First-principles data

[rev-vdW-DF2] Pt2Si (space group I4/mmm) (remark: without LO-TO splitting): highest zone-center phonon frequency = 336 cm-1
[GGA-PBEsol] KAg₂PTe₄ (space group No. 121) (remark: without LO-TO splitting): highest zone-center phonon frequency = 330 cm-1
[r²SCAN] HfTiVN₃ (space group No. 156), biaxial ε∥ = +0.8%, (0001) plane (remark: without LO-TO splitting): highest zone-center phonon frequency = 571 cm-1
[r²SCAN] InBiTa₂O₈ (space group No. 2) (remark: without LO-TO splitting): highest zone-center phonon frequency = 873 cm-1
[GGA-PBEsol] RuCoAl (space group No. 63), biaxial ε∥ = -0.8%, (001) plane (remark: without LO-TO splitting): highest zone-center phonon frequency = 415 cm-1
[GGA-PBEsol] Mo₂TiSi₃ (space group No. 38) (remark: without LO-TO splitting): highest zone-center phonon frequency = 396 cm-1
[SevenNet-l3i5 (machine-learned potential)] Mg₆La₄LiAg (space group No. 42) (remark: without LO-TO splitting): highest zone-center phonon frequency = 242 cm-1
[GGA-PBEsol] Rh₂PtCoAl₄ (space group No. 166) (remark: without LO-TO splitting): highest zone-center phonon frequency = 345 cm-1
[HISS] Ni3Au2Bi (space group P-6m2) (remark: without LO-TO splitting): highest zone-center phonon frequency = 248 cm-1
[GGA-PBEsol] Zn₈SeTe₇ (space group No. 115) (remark: without LO-TO splitting): highest zone-center phonon frequency = 198 cm-1
[HSE] Mg2Pb2SSe3 (space group P3m1), on the lattice of Mg2Cd2SSe3 (remark: without LO-TO splitting): highest zone-center phonon frequency = 358 cm-1
[r²SCAN] LaLuNb2O8 (space group Cm) (remark: without LO-TO splitting): highest zone-center phonon frequency = 863 cm-1